Simulation summary

Task: estimate the AM05+U result for Mg on the In site in rhombohedral YInAlGaO₆ in R3 (1 in 4).
Answer: total magnetic moment per cell 0.998 μB and maximum local spin moment 0.059 μB

Task: estimate the PBE+D3(BJ) result for Nb on the Hf site in CdI2-type hafnium diselenide (1 in 9) (remark: doubtful).
Answer: total magnetic moment per cell 0.378 μB and maximum local spin moment 0.165 μB

Task: estimate the DFT-LDA result for the neutral N vacancy (site 1 of 8) in monoclinic ordered Ge₂.₅Si₀.₅N₄ in Pm (28-atom cell) (remark: doubtful).
Answer: total magnetic moment per cell 0.211 μB and maximum local spin moment 0.060 μB

Q: What does LAK give for Ge on the N site (site 3 of 3) in orthorhombic SrSi₆N₈ in Imm2 (1 in 16) (remark: doubtful)?
A: The total magnetic moment per cell is 1 μB.